Computed values

crystal  symmetry  case  method  result
SrCu2SiS4  I-42m  -  PBEsol  directional harmonic mean hole mass ⟨1/mh*⟩⁻¹ 0.674 m₀; median optical excitation energy 5.346 eV
PdCo2Pt5Ni2  No. 10  uniaxially strained by -2% along [100]  r2SCAN  mean atomic volume 13.5 A^3/atom
Ga4NP3  No. 156  uniaxially strained by -1% along [1-100]  r2SCAN  ⟨ε⊥⟩ 0.252 %
Hf4MgC2As  P-6m2  -0.8% uniaxial strain along [0001]  SevenNet-l3i5 (machine-learned potential)  mean atomic volume 17.2 A^3/atom